Crystal  Space group  Case  Functional  Volume [Å³ per atom]
monoclinic ordered Cs<sub>0.5</sub>K<sub>0.5</sub>CdAs  C2/m  -  HISS  32.5
trigonal Pb<sub>3</sub>Sn<sub>3</sub>S<sub>2</sub>Se<sub>4</sub>  P-3m1  +2.25% strain applied along the [1-100] axis  r²SCAN  27.7